{"compound": "SiO2", "space_group": "I4/mcm", "system": "neutral Si vacancy, 24-atom cell", "method": "PBE0@PBE", "calculated widest band gap in the vicinity of the Fermi level [eV]": 4.106, "calculated energy gap between occupied and unoccupied states [eV]": 1.821, "total magnetic moment per cell [μ_B]": 4, "maximum local spin moment [μ_B]": 0.539, "observed": "undoped SiO2 (phase not stated): band gap 9.0 eV (300 K)"}
{"compound": "As₂Ga₃P", "space_group": "I-4m2, No. 119", "system": "neutral missing gallium atom (v_Ga) (next to 2 As and 2 P), periodic cell with 30 atoms", "method": "r2SCAN", "calculated widest band gap in the vicinity of the Fermi level [eV]": 1.277, "calculated energy gap between occupied and unoccupied states [eV]": 0.000}
{"compound": "cassiterite (O₂Sn)", "system": "neutral interstitial oxygen (Oᵢ), periodic cell with 24 atoms", "method": "RPBE", "calculated widest band gap in the vicinity of the Fermi level [eV]": 0.971, "calculated energy gap between occupied and unoccupied states [eV]": 0.971, "observed": "O2Sn (P42/mnm): band gap 3.5 eV (n-type electrode)"}
{"compound": "CuAu-ordered AlGaN₂", "method": "PBEsol", "calculated widest band gap in the vicinity of the Fermi level [eV]": 2.776, "calculated energy gap between occupied and unoccupied states [eV]": 2.776}
{"compound": "Hg₂O₄S", "space_group": "P2/c, No. 13", "system": "neutral missing oxygen atom (v_O) (site 1 of 2), periodic cell with 28 atoms", "method": "LDA", "calculated widest band gap in the vicinity of the Fermi level [eV]": 2.111, "calculated energy gap between occupied and unoccupied states [eV]": 2.111}
{"compound": "GeMg₂O₆Si", "space_group": "R3, No. 146", "system": "neutral magnesium-on-germanium antisite (Mg_Ge), periodic cell with 40 atoms", "method": "HSEsol", "calculated widest band gap in the vicinity of the Fermi level [eV]": 5.350, "calculated energy gap between occupied and unoccupied states [eV]": 0.227, "total magnetic moment per cell [μ_B]": 2, "maximum local spin moment [μ_B]": 0.216}
{"compound": "GeN₈Si₃Sn₂", "space_group": "Pm, No. 6", "system": "neutral missing nitrogen atom (v_N) (site 8 of 8), periodic cell with 28 atoms", "method": "PBE", "calculated widest band gap in the vicinity of the Fermi level [eV]": 1.187, "calculated energy gap between occupied and unoccupied states [eV]": 0.000}
{"compound": "Ba₂O₆SnTi", "space_group": "Amm2, No. 38", "system": "arsenic at the oxygen position (As_O) (next to 1 Ti), substituted fraction x = 1/18", "method": "PBE0", "calculated widest band gap in the vicinity of the Fermi level [eV]": 0.941, "calculated energy gap between occupied and unoccupied states [eV]": 0.669, "total magnetic moment per cell [μ_B]": 1, "maximum local spin moment [μ_B]": 0.356}
{"compound": "FH₇Mg₄", "space_group": "Amm2, No. 38", "system": "silver at the magnesium position (Ag_Mg) (site 1 of 3), substituted fraction x = 1/8", "method": "PBEsol", "calculated widest band gap in the vicinity of the Fermi level [eV]": 2.353, "calculated energy gap between occupied and unoccupied states [eV]": 0.104}
{"compound": "CSi5N8", "space_group": "I-4", "method": "HSE06@PBE", "calculated widest band gap in the vicinity of the Fermi level [eV]": 3.659, "calculated energy gap between occupied and unoccupied states [eV]": 3.659}
{"compound": "LaO₈P₂Y", "space_group": "I-4m2, No. 119", "method": "RPBE", "calculated widest band gap in the vicinity of the Fermi level [eV]": 5.464, "calculated energy gap between occupied and unoccupied states [eV]": 5.464}
{"compound": "Al₄As₅B", "space_group": "Cm, No. 8", "system": "titanium at the aluminum position (Ti_Al) (site 3 of 4), substituted fraction x = 1/12", "method": "PBE0", "calculated widest band gap in the vicinity of the Fermi level [eV]": 0.459, "calculated energy gap between occupied and unoccupied states [eV]": 0.382, "total magnetic moment per cell [μ_B]": 1, "maximum local spin moment [μ_B]": 0.678}